Computed values

Task: estimate the HISS result for the (112̄0) face of ZnO in R3m, rhombohedral (d_slab = 8.1 Å).
Answer: ionization energy 7.42 eV
Measurements on ZnO (P63mc) find an ionisation energy of 7.92 eV.

Task: estimate the BLYP result for Re substituting for Hg in cinnabar-type HgSe in P3221 (1 in 12).
Answer: cell spin magnetic moment 1.003 Bohr magnetons and maximum site-projected spin moment 0.793 Bohr magnetons

Task: estimate the r²SCAN-L result for a two-dimensional (2D) nanosheet of SnZnSeTe in P6₃mc, hexagonal (1L) (remark: doubtful).
Answer: electron affinity (EA) 4.57 eV

Q: What does DFT-PBEsol give for the (100) face of LaPt in Cmcm, orthorhombic (d_slab = 5.9 Å)?
A: The surface energy per unit area is 1.26 J m-2.

Q: What does PBEsol+DMFT give for Mn4FeAl5 in P4/mmm?
A: The largest screened d-shell local moment in the paramagnetic phase is 2.226 Bohr magnetons and the maximum instantaneous local moment of a d shell is 2.737 Bohr magnetons.

Q: What does DFT-PBEsol give for a neutral C vacancy (next to 3 Si and 1 Ti) in TiSi2NbC4 in P3m1 (32-atom cell, from the pure elements)?
A: The defect formation energy is 1.97 eV.

Task: estimate the HSE03 result for Sb_Te (site 5 of 6) in MgCd₄ZnTe₆ in P3m1, trigonal (doped with 4.17% antimony) (remark: doubtful).
Answer: calculated maximum gap around the Fermi energy 1.171 eV

Task: estimate the hybrid DFT (HSE06) result for As_S in a sheet of ordered GaSe₀.₅S₀.₅ (1/8 substitution).
Answer: calculated maximum gap around the Fermi energy 1.574 eV, calculated energy gap between occupied and unoccupied states 0.952 eV, cell spin magnetic moment 1 Bohr magnetons and maximum site-projected spin moment 0.308 Bohr magnetons

Q: What does BEEF-vdW give for CaAgPb₂ in P4/nmm, tetragonal?
A: The calculated band-gap energy is 0.00 eV.

Task: estimate the r²SCAN+rVV10 result for Mn_Sc in Sc₄C₃ in I4̄3d, cubic (1/16 substitution).
Answer: cell spin magnetic moment 4 Bohr magnetons and maximum site-projected spin moment 3.116 Bohr magnetons

Q: What does vdW-DF2 give for the (11-20) surface of SrCaZn2Sn2 in P3m1 (4.7 Å film)?
A: The electron affinity (EA) is 2.45 eV.

Q: What does optPBE-vdW give for a neutral Zn-on-Ti antisite (site 1 of 2) in Ti2Ir2Co2ZnAl in P-4m2 (32-atom cell, from the pure elements) (remark: doubtful: it includes the strain energy of another functional's geometry)?
A: The defect formation energy is 1.39 eV.